Calculated properties

triclinic ZrS2I2 (space group P-1, triclinic)
functional: r2SCAN+rVV10 shifted to the HSE06 gap
n∞: 2.43
high-frequency dielectric constant: 5.91
n at 589 nm: 2.74
long-wavelength birefringence: 0.087
optical anisotropy Δn (589 nm): 0.211
E_onset (direct absorption, α = 1/μm): 2.11 eV